Within r²SCAN, a Zn atom (bonded to 3 O; 2.67 Å from the defect) at interstitial H (charge -1; as a hydroxyl; nearest metals Ga at 2.6 Å, Zn at 2.6 Å, Ga at 2.7 Å, Zn at 2.7 Å and In at 3.0 Å) in amorphous InGaZnO4 (cooled at 270 K/ps) (remark: such values missed their lab check; a learned potential made the glass; it may ionize in a larger cell; metals trap two of the electrons, and in HSE06 such forms are almost never as stable as charge +1; includes a lasting rearrangement of the glass) is found to have a quadrupole coupling C_Q of ⁶⁷Zn of 35.2 MHz and a field-gradient asymmetry η of 0.78.